r2SCAN ΔSCF on r2SCAN+rVV10 geometries gives an Al atom (in CH4AlO; bonded to O and C, and to 2 O of the surface) of the adsorbed product of the step O-AlMe2* + H2O → O-AlMe(OH)* + CH4 (earlier: AlMe3 monomer binds at O-H and loses Me as CH4) on hydroxylated (0001) slab of hexagonal La2O3 (OH coverage: 10.0 nm⁻²) (adsorption density 0.83 nm⁻²) (remark: not checked against measurements; one of several forms of this termination; the surface is metastable, as it has a lower form; the product may have lower forms) an initial-state Al 2p3/2 binding energy shift vs. Al bonded to 3 C in gas-phase AlMe3 of -1.20 eV.